an O vacancy near the interface of SiO2 on Si(110), 3.4 Å into the amorphous SiO2 from interface 2, at a site bonded to 2 Si | HSE (remark: one site in one model; one charge is only metastable; the carrier is trapped on other atoms nearby; its rebonding leaves an atom further out short of a bond; this method missed its lab check) | transition level above valence band of Si (+1/0): -0.81 eV | transition level below conduction band of Si (+1/0): 1.93 eV | transition level above valence band of amorphous SiO2 (+1/0): 2.79 eV | transition level below conduction band of amorphous SiO2 (+1/0): 4.68 eV
interstitial H near the interface of Si3N4 on Si(111), 0.6 Å into the amorphous Si3N4 from interface 1, bonded to 1 N at charge +1, bonded to 1 Si at charge -1 | TASK (remark: one site in one model; one charge is only metastable; the glass itself may hold the carrier; its rebonding leaves an atom further out short of a bond; the same calculation in HSE06 missed its lab check) | transition level above valence band of Si (0/-1): -0.29 eV
O vacancy near the interface of HfO2/SiO2 on Si(001) (model 2), 0.6 Å into the amorphous SiO2 from interface 3, the second interface of SiO2 with HfO2, at a site bonded to 1 Hf + 1 Si | HSE (remark: one site in one model; one charge is only metastable; this method missed its lab check) | transition level above valence band of Si (+1/0): -0.04 eV | transition level below conduction band of Si (+1/0): 1.17 eV | transition level above valence band of amorphous HfO2 (+1/0): 2.71 eV | transition level below conduction band of amorphous HfO2 (+1/0): 2.85 eV | transition level above valence band of amorphous SiO2 (+1/0): 3.56 eV | transition level below conduction band of amorphous SiO2 (+1/0): 3.92 eV
N on Si's site near the interface of Si4O5N2 on Si(001), 7.3 Å into the Si from interface 1 | TASK (remark: one site in one model; one charge is only metastable; the same calculation in HSE06 missed its lab check) | transition level above valence band of Si (+1/0): -0.11 eV
interstitial O near the interfaces of the Si(001)/SiO$_{2}$/ZrO$_{2}$ stack, 1.5 Å into the amorphous SiO2 from interface 3, the second interface of SiO2 with ZrO2, bonded to 1 O + 1 Si at charge 0, bonded to 2 Si at charge -2 | r²SCAN (remark: one site in one model; one charge is only metastable; not converged with the cell's size; the same calculation in HSE06 missed its lab check) | transition level above valence band of Si (0/-1): -0.77 eV | transition level above valence band of Si (0/-2): -1.11 eV | transition level above valence band of Si (-1/-2): -1.44 eV